Computed values

Cr3Si-type Nb3Pt by HSE03 -> density of states within about 0.4 eV of the Fermi energy 0.937 states/eV per atom
Y2InN(001) slab (#63), 9.6 Å film by HSE06 -> density of states within about 0.2 eV of the Fermi energy 0.439 states/eV per atom
Mg2Pt9Sn (P4/mmm), neutral Pt vacancy (site 3 of 4), 24-atom cell by vdW-DF-cx -> density of states within about 0.4 eV of the Fermi energy 0.712 states/eV per atom
Ni6ZnGa8(0001) slab (#148), 9.7 Å film by HSE06 (remark: doubtful: it includes the strain energy of another functional's geometry) -> surface energy σ 1.53 J/m2
Pd2AuZn6 (P-62m), neutral Pd-on-Zn antisite (12-fold site), 27-atom cell, from the pure elements by PET-MAD-S 1.6 (machine-learned potential) -> ΔE_f -0.46 eV
Ca4GaP (#123) by PBEsol -> elastic constant C33 79.74 GPa, elastic constant C44 15.30 GPa, Hill-averaged Poisson ratio 0.273
CsCuCdSe2 (#67) by PBEsol -> electron effective mass m* 0.25 m_0
HfWTi2O8 (#115), N_O (next to 1 Ti and 2 W), 6.25% N by HISS (remark: doubtful: the cell isn't fully relaxed) -> density of states within about 0.4 eV of the Fermi energy 0.054 states/eV per atom
Sc3Ru2Co(010) slab (#65), 13.3 Å film by PBEsol -> surface energy σ 2.15 J/m2
Pd2Ge (I4/mmm), Ga substituting for Ge, 1 in 8 by vdW-DF2 (remark: doubtful: it includes the strain energy of another functional's geometry) -> energy of substitution -0.29 eV
Rb2In3 (#139) by TPSSh (remark: doubtful) -> calculated bandgap energy 0.40 eV
TiMoGa (#107), Zn_Ga, 1 in 9 by SG4 (remark: doubtful: it includes the strain energy of another functional's geometry) -> energy of substitution 0.97 eV
MgAl2Se2S2 (#5) by DD-r2SCANH -> calculated bandgap energy 4.28 eV
TiRh6Al5(010) slab (#65), 19.0 Å film by HSE06 (remark: doubtful: it includes the strain energy of another functional's geometry) -> surface energy σ 1.83 J/m2
Sn5GeSi4 (Cm), neutral Ge interstitial, 30-atom cell, from the pure elements by SOGGA -> ΔE_f 2.37 eV
Bi2SbGaTe6 (Pm), sheet, 2 layers by LDA (remark: doubtful) -> EA 4.92 eV
Mo2S3Te (#12) by SevenNet-l3i5+D3(BJ) (machine-learned potential) -> E_form -0.79 eV atom⁻¹
CuAuSn(110) slab (#216), 4.3 Å film by HSEsol (remark: doubtful: it includes the strain energy of another functional's geometry) -> surface energy σ 0.94 J/m2
BiAlF6 (#148), neutral V_Bi, 32-atom cell by r2SCAN+D3(BJ)-ATM -> calculated maximum gap around the Fermi energy 5.476 eV, calculated energy gap between occupied and unoccupied states 0.101 eV
GeSiO4 (#47), neutral V_Si (site 2 of 2), 48-atom cell by SCAN+rVV10 -> total spin magnetic moment of the cell 3.927 μB, highest spin magnetic moment among all atomic sites 0.466 μB
AlBrI2 (Cm), neutral Al vacancy, 36-atom cell, from the pure elements by rVV10 -> ΔE_f 3.86 eV
Rh2Ge, thin film exposing the (100) face, about 11 Å thick, with Co for the outermost Rh by HSE06 -> density of states within about 0.2 eV of the Fermi energy 0.357 states/eV per atom, spin polarization near E_F -5.69 %, highest spin magnetic moment among all atomic sites 2.048 μB
VHfTaC3(100) slab (#107), 4.7 Å film by HISS+SOC -> calculated bandgap energy 0.00 eV
Pd7InSb2(100) slab (#139), 6.0 Å film by r2SCAN -> density of states within about 0.2 eV of the Fermi energy 0.386 states/eV per atom
Rh4Pt5 (#139) by r2SCAN -> density of states within about 0.4 eV of the Fermi energy 1.564 states/eV per atom, Hill shear modulus 106.1 GPa, isotropic Young's modulus in the Voigt–Reuss–Hill (VRH) scheme 282.2 GPa, elastic constant C11 425.8 GPa, elastic constant C12 184.6 GPa, elastic constant C13 220.3 GPa
MgAlFe2Ni4C2 (#139) by rev-vdW-DF2 (remark: doubtful: it includes the strain energy of another functional's geometry) -> mixing energy relative to MgFeNi2C and AlFeNi2C in the P4/mmm structure -8.764 meV atom⁻¹
half-Heusler TiPtGe (F-43m), Re substituting for Ge, 1 in 8 by AM05 (remark: doubtful: it includes the strain energy of another functional's geometry) -> energy of substitution 4.92 eV
Pd2Al(001) slab (#62), 15.6 Å film by LDA -> electron work function 4.79 eV
Au3Ag4 (Immm) by MACE-MPA-0 (machine-learned potential) -> Hill shear modulus 26.50 GPa, isotropic Young's modulus in the Voigt–Reuss–Hill (VRH) scheme 73.02 GPa, Hill-averaged Poisson ratio 0.378, longitudinal wave velocity of the polycrystalline aggregate 3.163 km/s, shear sound speed (polycrystalline) 1.401 km/s, Debye temperature from elastic wave velocities 179.8 K
Y6RhZn5 (Cmmm) by optPBE-vdW (remark: doubtful: it includes the strain energy of another functional's geometry) -> E_form -0.50 eV atom⁻¹
BaZnSe2 (P42/m), In substituting for Zn, 1 in 8 by r2SCAN -> total spin magnetic moment of the cell 1 μB, highest spin magnetic moment among all atomic sites 0.183 μB
SrPdCuAsSb (P4/nmm), (100) surface, 6.8 Å film by PBEsol -> surface energy σ 0.81 J/m2